First-principles data

At the DFT (r2SCAN) level, Zn4Te3S (P-43m) shows an optical dielectric constant calculated with r2SCAN of 7.31.
At the DFT (r2SCAN) level, layered perovskite Rb2MgF4 shows an optical dielectric constant calculated with r2SCAN of 2.09.